{"compound": "cubic boron phosphide", "system": "Zr_B, defect charge +1, Zr in a relaxed off-site position, scattering by free carriers excluded, 1e20 defects per cm³", "method": "HSE06 (partly with r2SCAN force constants) + T-matrix and Boltzmann transport", "remark": "the same calculation in r2SCAN missed its lab check on dopants that give free carriers; from a small supercell, whose images affect the defect strongly", "κL (300 K, defect mass perturbation only) [W m-1 K-1]": 166, "lattice thermal conductivity at 300 K with defect scattering from force-constant changes only [W m-1 K-1]": 195}
{"compound": "indium gallium zinc oxide", "space_group": "No. 160", "system": "B_In, direction-averaged, ordered structural model, 1×10²⁰ neutral defects per cm³, boron displaced from the lattice site on relaxation, like an interstitial with an adjacent vacancy", "method": "PBEsol (partly with r2SCAN force constants) + T-matrix and Boltzmann transport", "remark": "the same calculation in r2SCAN missed its lab check; the real, disordered material conducts heat much less well", "κL (300 K, defect mass perturbation only) [W m-1 K-1]": 21.5, "lattice thermal conductivity at 300 K with defect scattering from force-constant changes only [W m-1 K-1]": 15.7}
{"compound": "zinc-blende GaAs", "space_group": "F-43m", "system": "Ge on As's site, charge -1, no free-carrier scattering, 1e20 defects/cm³", "method": "PBEsol (partly with r2SCAN force constants) + T-matrix and Boltzmann transport", "remark": "the same calculation in r2SCAN missed its lab check on dopants that give free carriers; the change in the bonds probably reaches beyond the atoms calculated", "κL (300 K, defect mass perturbation only) [W m-1 K-1]": 35.9}
{"compound": "4H-silicon carbide", "system": "Ge_C, 4H polytype, hexagonal carbon site, q = +2, 2 unpaired spins, without phonon-carrier scattering, orientation-averaged", "method": "r2SCAN + T-matrix and Boltzmann transport", "remark": "this method missed its lab check on dopants that give free carriers; the defect's scattering is probably a little low; leaves out scattering by the defect's spin or reorientation; rough, as it's largely extrapolated to long waves; rough, as its electronic state depends on the k-points; the force constants are rough; sensitive to a small gap between the defect's levels", "κL at 300 K with 1 × 10²¹ defects/cm³ [W m-1 K-1]": 45.7}
{"compound": "bixbyite indium(III) oxide", "space_group": "No. 206", "system": "Cu_i, +1 charge state, excluding phonon scattering by free carriers", "method": "r2SCAN + T-matrix and Boltzmann transport", "remark": "this method missed its lab check on dopants that give free carriers; the defect's scattering is probably a little low; rough, as it's largely extrapolated to long waves; rough, as an atom is too loosely held to be harmonic", "κL at 300 K with 1 × 10²¹ defects/cm³ [W m-1 K-1]": 3.23}
{"compound": "zinc-blende GeSi", "system": "Pt_Ge, ordered structure, neutral charge state", "method": "r2SCAN + T-matrix and Boltzmann transport", "remark": "this method missed its lab check; rough, as its electronic state depends on the k-points; the real, disordered material conducts heat much less well; rough, as an atom is too loosely held to be harmonic", "kL (300 K, defect conc. 1e17 cm⁻³) [W m-1 K-1]": 124, "lattice thermal conductivity at 300 K for a defect concentration of 1 × 10¹⁸ cm⁻³ [W m-1 K-1]": 108, "lattice thermal conductivity κl (300 K, 1e19 defects/cm³) [W m-1 K-1]": 63.4, "phonon thermal conductivity at 300 K and a defect density of 1 × 10²⁰ cm⁻³ [W m-1 K-1]": 18.5, "κL at 300 K with 1 × 10²¹ defects/cm³ [W m-1 K-1]": 3.18}
{"compound": "β-silicon nitride", "system": "Sb_Si, orientationally averaged, -1 charge state, Sb displaced on relaxation into an interstitial–vacancy-like pair, without phonon–carrier scattering", "method": "PBEsol (partly with r2SCAN force constants) + T-matrix and Boltzmann transport", "remark": "the same calculation in r2SCAN missed its lab check on dopants that give free carriers; the defect's scattering is probably a little low; this method makes the pure crystal's conductivity far too high", "kL (300 K, defect conc. 1e17 cm⁻³) [W m-1 K-1]": 162, "lattice thermal conductivity at 300 K for a defect concentration of 1 × 10¹⁸ cm⁻³ [W m-1 K-1]": 156, "lattice thermal conductivity κl (300 K, 1e19 defects/cm³) [W m-1 K-1]": 123, "phonon thermal conductivity at 300 K and a defect density of 1 × 10²⁰ cm⁻³ [W m-1 K-1]": 54.1}
{"compound": "rutile GeO2", "space_group": "P42/mnm", "system": "Y on Ge's site, charge -1, no free-carrier scattering, averaged over directions", "method": "PBEsol (partly with r2SCAN force constants) + T-matrix and Boltzmann transport", "remark": "the same calculation in r2SCAN missed its lab check on dopants that give free carriers; the defect's scattering is probably a little low; rough, as an atom is too loosely held to be harmonic", "kL (300 K, defect conc. 1e17 cm⁻³) [W m-1 K-1]": 44.9, "lattice thermal conductivity at 300 K for a defect concentration of 1 × 10¹⁸ cm⁻³ [W m-1 K-1]": 44.8, "lattice thermal conductivity κl (300 K, 1e19 defects/cm³) [W m-1 K-1]": 43.3, "phonon thermal conductivity at 300 K and a defect density of 1 × 10²⁰ cm⁻³ [W m-1 K-1]": 34.8, "κL at 300 K with 1 × 10²¹ defects/cm³ [W m-1 K-1]": 16.9}